DFT results

β-tin(II) sulfide was studied in rev-vdW-DF2, where its conduction-band effective mass equals 0.20 mₑ. In the lab, SnS (Pnma) shows an electron mass of 0.45 m_e (density-of-states, approximate).
Ga5AlN6 in Cm was studied in GGA-PBE, where its conduction-band effective mass equals 0.20 mₑ.
Within GGA-PBEsol, LuGa2AlS6 in R3 is found to have a conduction-band effective mass of 0.22 mₑ.
SnPtS4 in Imma (+3% [100]/[010] shear strain) was studied in GGA-PBE (remark: doubtful), where its conduction-band effective mass equals 0.46 mₑ.
Within GGA-PBE, Ga3Al2Sb5 in C2 is found to have a conduction-band effective mass of 0.02 mₑ.
In2GaAlS6 in P-6m2 was studied in PBEsol+D3(BJ)-ATM, where its conduction-band effective mass equals 0.11 mₑ.
titanium orthosilicate in P2 was studied in PBEsol+U (remark: doubtful), where its conduction-band effective mass equals 6.83 mₑ.
CuPt-type InAlP2 was studied in PW91, where its conduction-band effective mass equals 0.32 mₑ.
tetragonal LiH2N was studied in GLLB-SC, where its conduction-band effective mass equals 0.59 mₑ.
YNbO4 in P21/c (-1.5% biaxial strain in the (100) plane, other dimensions held) was studied in LDA (remark: doubtful), where its conduction-band effective mass equals 0.62 mₑ.
elpasolite cesium sodium indium chloride ((001) biaxial strain, ε = +0.8%) was studied in GLLB-SC, where its conduction-band effective mass equals 0.57 mₑ.
Within GGA-PBEsol, Zr3HfO8 in Pmm2 (uniaxial strain ∥ [001]: +3%) is found to have a conduction-band effective mass of 0.86 mₑ.
W3MoSe4Te4 in Pm (+2.4% uniaxial deformation along [100], cell otherwise fixed) was studied in LDA, where its conduction-band effective mass equals 0.57 mₑ.
CdZn5S4Se2 in P3m1 (uniaxial strain ∥ [1-100]: -0.8%) was studied in GGA-PBE, where its conduction-band effective mass equals 0.13 mₑ.
Ga4TeSe3 in P3m1 was studied in PBE+D3(BJ), where its conduction-band effective mass equals 0.09 mₑ.
Within GLLB-SC, InGa3O6 in Cm (uniaxial strain ∥ [100]: -2%) is found to have a conduction-band effective mass of 0.27 mₑ.